Computed values

With HSE06, we obtain for a (11-20)-oriented surface of TiSiC2 (P3m1, no. 156) (film thickness 8.1 Å) a theoretical lowest direct band-gap energy E_dir of 1.850 eV.
Calculations on a (001)-oriented surface of InNa5S4 (P2_1/m, no. 11) (film thickness 15.6 Å) with HISS yield a theoretical lowest direct band-gap energy E_dir of 3.668 eV.
Calculations on BiSc2SbTe6 (Pm, no. 6) with HSEsol yield a theoretical lowest direct band-gap energy E_dir of 1.169 eV and a directional harmonic mean hole mass ⟨1/mh*⟩⁻¹ of 0.544 m_0.
With HSE06, we obtain for a (11-20)-oriented surface of InBP2 (P3m1, no. 156) (film thickness 9.0 Å) a theoretical lowest direct band-gap energy E_dir of 1.365 eV.
With rVV10, we obtain for a nanosheet of AgScP2Se6 (P-31c, no. 163) (2-layer) a theoretical lowest direct band-gap energy E_dir of 1.583 eV.
With r2SCAN+D3(BJ), we obtain for Sn3Ge2S2Se8 (Cm) a theoretical lowest direct band-gap energy E_dir of 0.560 eV.
Calculations on a (010)-oriented surface of SnPb4S2Se3 (Cm, no. 8) (film thickness 8.5 Å) with HSE06 yield a theoretical lowest direct band-gap energy E_dir of 1.666 eV.
Calculations on a sheet of Sc2S2BrI (Pmm2) (2 layers) with HSE06+D3 yield a theoretical lowest direct band-gap energy E_dir of 2.814 eV and a directional harmonic mean hole mass ⟨1/mh*⟩⁻¹ of 0.360 m_0.
With HSE03, we obtain for a (100)-oriented surface of Nb2SnBaO8 (C2/m, no. 12) (film thickness 13.5 Å) a theoretical lowest direct band-gap energy E_dir of 2.784 eV.
Calculations on the (100) surface of Rb2CdFCl3 (Immm) (11.1 Å film) with HSE06 yield a theoretical lowest direct band-gap energy E_dir of 5.033 eV.
With HSE06, we obtain for BiRuSb (P2_1/c, no. 14) (remark: doubtful) a theoretical lowest direct band-gap energy E_dir of 0.630 eV.
With r2SCAN, we obtain for AgFrS (Cmcm, no. 63) a theoretical lowest direct band-gap energy E_dir of 2.271 eV.